{"compound": "TaCo4Al5", "space_group": "P4/mmm", "method": "DFT (r2SCAN)", "(ρλ)_max (worst transport axis) [×10⁻¹⁶ Ω m²]": 20.4}
{"compound": "Sc3Hf2In3", "space_group": "Immm", "method": "DFT (r2SCAN)", "(ρλ)_max (worst transport axis) [×10⁻¹⁶ Ω m²]": 77.2}